Computed values

EtCpH* on Rh(100) (EtCpH: 1-ethylcyclopentadiene) was studied in RPBE//rev-vdW-DF2 (remark: the same calculation in rev-vdW-DF2 missed its lab check on binding energies), where its G$_{ads}$ (harmonic), 10 Pa, 200 °C equals 0.60 eV, its G$_{ads}$ (harmonic), 10 Pa, 300 °C equals 0.89 eV and its G$_{ads}$ (harmonic), 10 Pa, 400 °C equals 1.18 eV.
Al(CH$_{2}$CHCH$_{2}$)(CH$_{3}$)$_{2}$/Ni$_{2}$Al$_{3}$(10$\bar{1}$1) (Al-terminated) was studied in optB88-vdW//rev-vdW-DF2 (remark: the same calculation in rev-vdW-DF2 missed its lab check on binding energies), where its G$_{ads}$ (harmonic), 10 Pa, 200 °C equals -0.86 eV, its G$_{ads}$ (harmonic), 10 Pa, 300 °C equals -0.56 eV and its G$_{ads}$ (harmonic), 10 Pa, 400 °C equals -0.26 eV.
Within rev-vdW-DF2, Al(N(CH3)2)2(Me-amd) adsorbed on Al-terminated NiAl(100) (Me-amd: N,N'-dimethylacetamidinate) (remark: this method missed its lab check on binding energies) is found to have a G$_{ads}$ (harmonic), 10 Pa, 200 °C of -2.15 eV, a G$_{ads}$ (harmonic), 10 Pa, 300 °C of -1.76 eV and a G$_{ads}$ (harmonic), 10 Pa, 400 °C of -1.38 eV.
AlH2Cl adsorbed on Al-terminated D023-ZrAl3(110) was studied in r²SCAN+rVV10//rev-vdW-DF2 (remark: the same calculation in rev-vdW-DF2 missed its lab check on binding energies), where its G$_{ads}$ (harmonic), 10 Pa, 200 °C equals -1.11 eV, its G$_{ads}$ (harmonic), 10 Pa, 300 °C equals -0.85 eV and its G$_{ads}$ (harmonic), 10 Pa, 400 °C equals -0.60 eV.
Within r²SCAN+rVV10//rev-vdW-DF2, Al(C$_{2}$H$_{5}$)$_{2}$Cl adsorbed on Al/Cu-terminated θ-CuAl$_{2}$ (101) slab (remark: the same calculation in rev-vdW-DF2 missed its lab check on binding energies) is found to have a G$_{ads}$ (harmonic), 10 Pa, 200 °C of -0.37 eV, a G$_{ads}$ (harmonic), 10 Pa, 300 °C of -0.11 eV and a G$_{ads}$ (harmonic), 10 Pa, 400 °C of 0.16 eV.
Within rev-vdW-DF2, the cyclo[CH$_{2}$CH$_{2}$CH$_{2}$CH$_{2}$CHCH] surface species on iridium (100) (remark: this method missed its lab check on binding energies) is found to have a G$_{ads}$ (harmonic), 10 Pa, 200 °C of -0.52 eV, a G$_{ads}$ (harmonic), 10 Pa, 300 °C of -0.24 eV and a G$_{ads}$ (harmonic), 10 Pa, 400 °C of 0.03 eV.
O2 adsorbed on Al/Cu-terminated η2-CuAl(001) (axes b < c < a) was studied in optB88-vdW//rev-vdW-DF2 (remark: the same calculation in rev-vdW-DF2 missed its lab check on binding energies; some starts fell apart, so it may be short-lived), where its G$_{ads}$ (harmonic), 10 Pa, 200 °C equals -2.48 eV, its G$_{ads}$ (harmonic), 10 Pa, 300 °C equals -2.24 eV and its G$_{ads}$ (harmonic), 10 Pa, 400 °C equals -2.00 eV.
Within r²SCAN+rVV10//rev-vdW-DF2, BH$_{3}$/Pt(111) (remark: the same calculation in rev-vdW-DF2 missed its lab check on binding energies) is found to have a G$_{ads}$ (harmonic), 10 Pa, 200 °C of -1.70 eV, a G$_{ads}$ (harmonic), 10 Pa, 300 °C of -1.46 eV and a G$_{ads}$ (harmonic), 10 Pa, 400 °C of -1.21 eV.